Computed values

LaPtGa2 (100) (space group Cmcm), 8.7 Å film; r2SCAN meta-GGA; D(E) averaged from about 0.2 eV below to about 0.2 eV above EF: 0.646 states/eV per atom
Ga3AlN3P (space group P3m1); DFT-LDA; D(E) averaged from about 0.4 eV below to about 0.4 eV above EF: 0.063 states/eV per atom
Pb2CdSn2S5 (11-20) (space group R-3m), 8.1 Å film; DFT-LDA; electron affinity (EA): 3.8 eV
CaAu2AgZn2 (space group P-3m1); PET-OMAD-S (machine-learned potential); wavenumber of the lowest-lying optical phonon at the Brillouin zone centre (negative if imaginary): 57.61 cm^-1